Simulation summary

Task: estimate the AM05 result for the (10-10) surface of hexagonal Ti3Cu4Si2 (titanium copper silicide) (space group P-62m) (15.7-Å-thick slab) (remark: doubtful: it includes the strain energy of another functional's geometry).
Answer: E_surf 2.62 J/m^2

Task: estimate the PBEsol+DMFT result for a neutral missing Cd atom in tetragonal intermetallic TiHg2Cd (space group P4/mmm) (supercell of 32 atoms).
Answer: largest local d moment surviving at long times in the paramagnet 1.122 μ_B and maximum equal-time d-shell moment 2.070 μ_B

Q: What does HSE06 give for rhombohedral intermetallic CaIrGaAl(11-20) surface (space group R3m) (12.8-Å-thick slab)?
A: The E_vac − E_F is 4.09 eV.

Task: estimate the r²SCAN result for Ti substituting for Nb in Cs5Nb2S4Cl9 (space group Immm) (1 in 4).
Answer: net magnetic moment of the simulation cell (spin only) 1 μ_B and highest spin moment of any atom 0.434 μ_B

Q: What does GGA-PBEsol give for a substitutional Co impurity at the Ni site (site 3 of 4) in monoclinic intermetallic CaY3Ni8 (space group Cm) (1 out of 24)?
A: The density of states within about 0.4 eV of the Fermi energy is 0.812 states/eV per atom, the spin polarization around the Fermi energy is -3.46 %, the net magnetic moment of the simulation cell (spin only) is 0.704 μ_B and the highest spin moment of any atom is 0.407 μ_B.

Q: What does AM05 give for a substitutional P impurity at the Sb site in trigonal SrCu2SnSb2 (strontium copper tin antimonide) (space group P-3m1) (1 out of 8)?
A: The density of states within about 0.4 eV of the Fermi energy is 0.215 states/eV per atom.

Q: What does HSE06 give for monoclinic Cu2AlInS4 (copper aluminum indium sulfide) (space group C2)?
A: The cell volume per atom is 20.1 Å³/atom.

Task: estimate the r²SCAN result for TaRh6Pt5 (space group Cmmm).
Answer: density of states within about 0.4 eV of the Fermi energy 1.071 states/eV per atom

Q: What does HISS give for hexagonal titanium(II) selenide(11-20) surface (space group P-6m2) (10.1-Å-thick slab)?
A: The E_vac − E_F is 3.67 eV.

Task: estimate the HSE06 result for Y substituting for Zr in LiZrPdAl (space group F-43m) (1 in 8).
Answer: theoretical largest E_g near the Fermi energy 0.981 eV and theoretical highest occupied to lowest unoccupied eigenvalue gap 0.000 eV

Task: estimate the r²SCAN result for a neutral missing W atom in monoclinic LiFeW2O8 (lithium iron tungsten oxide) (space group C2/c) (supercell of 48 atoms) (remark: not the ground state).
Answer: net magnetic moment of the simulation cell (spin only) 14 μ_B and highest spin moment of any atom 3.173 μ_B

Task: estimate the GGA-PBEsol result for tetragonal intermetallic CaCuAl (space group I4/mmm).
Answer: theoretical bandgap 0.00 eV

Task: estimate the r²SCAN result for Mn substituting for Mo (next to 8 Mo) in NbMo3 (space group Fm-3m) (16.7% Mn).
Answer: unit cell dimension a 6.285 Å, average distance from the impurity site to the 8 nearest atoms 2.707 Å and per-atom volume change ΔV/V_0 -3.822 %

Q: What does HSE06 give for tetragonal intermetallic MgRuGa(110) surface (space group I4mm) (9.0-Å-thick slab) (remark: doubtful: it includes the strain energy of another functional's geometry)?
A: The E_surf is 1.64 J/m^2.

Task: estimate the rVV10 result for AmSb (space group R-3m).
Answer: density of states within about 0.4 eV of the Fermi energy 2.146 states/eV per atom and highest spin moment of any atom 6.226 μ_B

Q: What does r2SCAN+rVV10 give for the (11-20) surface of rhombohedral MgLa2MnO6 (magnesium lanthanum manganese oxide) (space group R-3) (8.2-Å-thick slab)?
A: The ionization potential is 5.97 eV.